Calculated properties

crystal	symmetry	system	method	remark	result
monoclinic Pd₇Se₂(101̄)/tetragonal WO₃(001)	-	-	r2SCAN+rVV10	this method failed a lab check: work of separation	work of separation 0.690 J/m²
rutile RuO₂(100)/zircon-type ZrSiO₄(100), lattice match 3	-	-	r2SCAN+rVV10	this method failed a lab check: work of separation	work of separation 0.437 J/m²
Al₉Pt₃Ho₂	#63	-	r2SCAN meta-GGA	the crystal is unstable	energy given off on taking up solid Mg 0.69 eV per Mg atom
interface of In₀.₇₅Ga₀.₂₅As₀.₈₁₂₅Sb₀.₁₈₇₅ with AlSb, strained to InAs (001)	-	-	HSE06 + SOC	-	electron barrier from the first layer into the second 1.27 eV; hole barrier from the first layer into the second -0.0111 eV; theoretical first layer's gap 0.164 eV; theoretical second layer's gap 1.42 eV
tetragonal LaOCl(001) with a pyrite-type CuS₂(100) overlayer	-	-	r2SCAN+rVV10 with HSE06 band edges	this method failed a lab check: a barrier's change between two metals on one substrate	electron barrier 3.02 eV; hole barrier 2.58 eV
rhombohedral Sb₂Te₃(0001) deposited on triclinic HfZrO₄(001) [baddeleyite (001)]	-	-	r2SCAN+rVV10 with HSE06 band edges	-	valence offset (film less substrate) 3.03 eV; conduction offset (film less substrate) -2.12 eV
Pm-3m MgAg(110) on P63mc AlN(10-10)	-	-	r2SCAN+rVV10 with HSE06 band edges	this method failed a lab check: a barrier's change between two metals on one substrate	electron barrier 2.96 eV; hole barrier 2.68 eV
Fm-3m NaCl(100) on Fm-3m Ba2MgWO6(100)	-	-	r2SCAN+rVV10	-	work of separation 1.03 J/m²; shortest distance across 2.45 Å; interface dipole 0.195 eV
CoFeTa₂Sb₂	#115	-	r2SCAN meta-GGA	-	volume 17 Å³ per atom
GaTe monolayer supported on Ir(110)	-	-	r2SCAN+rVV10 with HSE06 band edges	this method failed a lab check: a barrier's change between two contacts, against spectra	electron barrier 0.872 eV; hole barrier 1.25 eV
cubic ZnSe(110) deposited on perovskite YScO₃(100), lattice match 2	-	-	r2SCAN+rVV10 with HSE06 band edges	-	valence offset (film less substrate) 2.06 eV; conduction offset (film less substrate) -1.90 eV
orthorhombic Y₃Ge₄(001)/cubic Li₂S(111)	-	-	r2SCAN+rVV10	this method failed a lab check: work of separation	work of separation 0.741 J/m²
cubic Si(100) deposited on rhombohedral CaCN₂(011̄2)	-	-	r2SCAN+rVV10 with HSE06 band edges	-	valence offset (film less substrate) 2.56 eV; conduction offset (film less substrate) -1.18 eV
orthorhombic AlGaN₂(010) [wurtzite (10-10)] with an orthorhombic TiSi(210) overlayer	-	-	r2SCAN+rVV10 with HSE06 band edges	this method failed a lab check: a barrier's change between two metals on one substrate	electron barrier 1.97 eV; hole barrier 2.42 eV
Fe(110) on Ca-ended CaSnO3(010) (orthorhombic perovskite structure)	-	-	r2SCAN+rVV10	-	spacing 2.43 Å
cubic ScN(100) deposited on tetragonal MgF₂(100)	-	-	r2SCAN+rVV10 with HSE06 band edges	-	valence offset (film less substrate) 5.97 eV; conduction offset (film less substrate) -2.74 eV
fcc Cu(100)/fcc Ni(100), lattice match 2	-	-	r2SCAN+rVV10	-	work of separation 4.85 J/m²; shortest distance across 2.49 Å; contact potential -0.407 eV
Pm-3m ZrRu(110) on Pmc21 AlGaN2(010) [wurtzite (10-10)], fit 3	-	-	r2SCAN+rVV10	-	shortest distance across 2.17 Å; interface dipole -0.144 eV
interface of In₀.₂₅Ga₀.₇₅As₀.₁₈₇₅Sb₀.₈₁₂₅ with In₀.₄₃₇₅Al₀.₅₆₂₅As₀.₅Sb₀.₅, strained to GaSb (001)	-	-	HSE06 + SOC	-	electron barrier from the first layer into the second 0.328 eV; hole barrier from the first layer into the second 0.454 eV; theoretical first layer's gap 0.335 eV; theoretical second layer's gap 1.12 eV
Ir/GaSb(110) Schottky junction	-	-	r2SCAN meta-GGA	-	interface energy 0.797 J/m²
NbP	P-6m2	partner: Cu(111)	r2SCAN meta-GGA	-	work of adhesion to Cu(111) by r2SCAN 2.60 J/m²; wetting ratio with Cu(111) by r2SCAN 0.83
V₄Ta₂O₉	#165	-	r2SCAN meta-GGA	-	volume 11 Å³ per atom
rock-salt LiF(100) with a cubic Ir(100) overlayer	-	-	r2SCAN+rVV10 with HSE06 band edges	this method failed a lab check: a barrier's change between two metals on one substrate	electron barrier 6.54 eV; hole barrier 5.31 eV
hexagonal ScB₂(112̄0)/4H SiC(112̄0)	-	-	r2SCAN+rVV10	this method failed a lab check: work of separation	work of separation 3.61 J/m²
interface of NaSbO₃ with BiGaO₃, strained to LSAT (001)	-	-	a dielectric-dependent hybrid + SOC	-	hole barrier from the first layer into the second -1.78 eV; theoretical first layer's gap 3.63 eV; theoretical second layer's gap 3.34 eV
rhombohedral AlF₃(112̄0) deposited on cubic ScF₃(110), lattice match 2	-	-	r2SCAN+rVV10 with HSE06 band edges	-	valence offset (film less substrate) -0.585 eV; conduction offset (film less substrate) 1.37 eV
P63/mmc La(0001) on P63mc AlN(10-10)	-	-	r2SCAN+rVV10 with HSE06 band edges	this method failed a lab check: a barrier's change between two metals on one substrate	electron barrier 2.44 eV; hole barrier 3.21 eV
SrGa6Al6O19	P63/mmc	-	r2SCAN meta-GGA	-	magnetic moment 0.0 μB per atom
perovskite YScO₃(001) with a rutile IrO₂(100) overlayer, lattice match 2	-	-	r2SCAN+rVV10 with HSE06 band edges	this method failed a lab check: a barrier's change between two metals on one substrate	electron barrier 3.52 eV; hole barrier 2.79 eV
R-3c GaF3(11-20) on P42/mnm MgF2(101)	-	-	r2SCAN+rVV10	-	work of separation 1.65 J/m²; shortest distance across 1.94 Å; interface dipole 1.97 eV
HfPaN₂ (110)	#123	-	r2SCAN meta-GGA	-	surface energy 1.4 J/m²
hexagonal Ti(0001)/cubic RbI(100), lattice match 3	-	-	r2SCAN+rVV10	this method failed a lab check: work of separation	work of separation 0.532 J/m²